Formula	Symmetry	Method	Shear modulus [GPa]	Elastic modulus [GPa]
MAX-phase GaV$_2$C	-	r2SCAN	133	322
La$_2$O$_4$	P-1	r2SCAN+rVV10	27	73